Compound, System, Theory, Remark, Result
Si(100)-2×1 slab with one OH on every dimer atom on one side of the row and one H on every dimer atom on the other, "reaction O-H* + AlCl3 → O-AlCl2* + HCl (first ligand exchange), 1.18 nm² surface cell", r²SCAN+rVV10, "its k-points omit Γ, so the gap may be too wide", "calculated pre-reaction bandgap of the thin slab with surface states included 1.55 eV; calculated electronic gap of the thin slab model with its surface states in the TS structure 1.55 eV; calculated HOMO–LUMO gap of the thin slab after reaction (including surface states, any gaseous by-product removed) 1.54 eV"
α-cristobalite SiO2 cut along the (101) plane and hydroxylated to 4.9 Q³ Si–OH groups per nm², "etch step (*O)3Hf(OH) + HF(g) → (*O)3HfF + H2O(g) (HF replacing OH; Hf in place of the reacting Si atom), 1.63 nm² supercell", r²SCAN+rVV10, the saddle covers only a later part of the step, "calculated thin-slab bandgap (transition state, surface states included) 6.41 eV"